optB88-vdW//rev-vdW-DF2 gives the reaction CH3CH2CHC* → CH3CHCHC* + H* on Mo(110) (remark: not checked against measurements) a reaction energy (each species adsorbed separately) of -0.46 eV.

optB88-vdW//r2SCAN+rVV10 predicts that the reaction MoCl5 → MoCl4* + Cl* on TiN(100) (clean surface) (1.16 nm² supercell) (remark: not checked against measurements) has a reaction energy (from the separated reactants to the adsorbed products) of -6.19 eV.

r2SCAN+rVV10 gives the reaction BuPO3H2 → O2P(OH)Bu* + H* (by O-H scission, opening one of the surface's Si-Si bonds; BuPO3H2 = butylphosphonic acid) on 2×1-reconstructed Si(100) with both atoms of each dimer terminated by one H apiece (1.18 nm² supercell) (remark: not checked against measurements) a reaction energy (from the separated reactants to the adsorbed products) of -1.12 eV.

optB88-vdW//rev-vdW-DF2 predicts that the CCHCHCHCHC + O → CCHCHCCHC + OH reaction with all species adsorbed on Ru(10$\bar{1}$1) (remark: not checked against measurements) has a reaction energy (each species adsorbed separately) of 0.11 eV.